Q: What does r2SCAN give for Yb(NH2)2 (I41/amd, tetragonal)?
A: The hyperbolic bandwidth is 0.00 eV and the ⟨ε2^inter⟩ (800–2500 nm) is 1.7.

Task: estimate the r2SCAN result for Mg2Au3Al (Cmmm, orthorhombic).
Answer: hyperbolic bandwidth 0.00 eV and ⟨ε2^inter⟩ (800–2500 nm) 44

Q: What does r2SCAN give for CaZrNi2 (P4/mmm, tetragonal)?
A: The hyperbolic bandwidth is 0.00 eV and the ⟨ε2^inter⟩ (800–2500 nm) is 34.

Q: What does r2SCAN give for CaRh12B6 (R-3m, rhombohedral)?
A: The hyperbolic bandwidth is 0.00 eV and the ⟨ε2^inter⟩ (800–2500 nm) is 45.

Task: estimate the r2SCAN result for Ba2CuAu6Ga (R-3m, rhombohedral).
Answer: hyperbolic bandwidth 0.00 eV and ⟨ε2^inter⟩ (800–2500 nm) 26

Q: What does r2SCAN give for Zr8C3N4 (C2/m, monoclinic)?
A: The hyperbolic bandwidth is 0.00 eV and the ⟨ε2^inter⟩ (800–2500 nm) is 34.

Q: What does r2SCAN give for TiRhAl (P63/mmc, hexagonal)?
A: The hyperbolic bandwidth is 0.00 eV and the ⟨ε2^inter⟩ (800–2500 nm) is 53.

Q: What does r2SCAN give for ScAgIn2 (P4/mmm, tetragonal)?
A: The hyperbolic bandwidth is 0.00 eV and the ⟨ε2^inter⟩ (800–2500 nm) is 26.

Q: What does r2SCAN give for SrNi2Zn (R-3m, rhombohedral)?
A: The hyperbolic bandwidth is 0.00 eV and the ⟨ε2^inter⟩ (800–2500 nm) is 18.

Q: What does r2SCAN give for Pr2Pd2In (P4/mbm, tetragonal)?
A: The hyperbolic bandwidth is 0.00 eV and the ⟨ε2^inter⟩ (800–2500 nm) is 40.

Task: estimate the r2SCAN result for Zr2AuGa (P4/mmm, tetragonal).
Answer: hyperbolic bandwidth 0.00 eV and ⟨ε2^inter⟩ (800–2500 nm) 30

Q: What does r2SCAN give for YNi2Tl (Pmma, orthorhombic)?
A: The hyperbolic bandwidth is 0.00 eV and the ⟨ε2^inter⟩ (800–2500 nm) is 42.

Task: estimate the r2SCAN result for Sc3TaRh12 (P4/mmm).
Answer: hyperbolic bandwidth 0.00 eV and ⟨ε2^inter⟩ (800–2500 nm) 57

Task: estimate the r2SCAN result for NbW4Mo (C2/m, monoclinic).
Answer: hyperbolic bandwidth 0.00 eV and ⟨ε2^inter⟩ (800–2500 nm) 29

Q: What does r2SCAN+rVV10 give for Ni2SbTe2 (P63/mmc)?
A: The hyperbolic bandwidth is 0.00 eV and the ⟨ε2^inter⟩ (800–2500 nm) is 36.

Task: estimate the r2SCAN result for MnCuZnGa (Pmmm).
Answer: hyperbolic bandwidth 0.00 eV and ⟨ε2^inter⟩ (800–2500 nm) 36